Within PET-MAD-S 1.6+D3(BJ) (machine-learned potential), ordered Ba0.75Sr0.25PtTe [C2/m] is found to have a bulk modulus of 65 GPa.
As2BaCdSr(100) [Cmc21] (t_film = 9.0 Å) was studied in r2SCAN, where its ionisation energy equals 3.71 eV.
A (110) slab of indium phosphide (~10 Å thick, outermost P replaced by Sb) was studied in rMS-RPBEl, where its ionisation energy equals 4.16 eV.
Within PET-OMAD-S (machine-learned potential), a neutral Cu antisite on the Ti site in CuMoTi [P4/nmm] (24-atom host supercell, chemical potentials taken from the elemental phases) is found to have an E_f of 1.25 eV.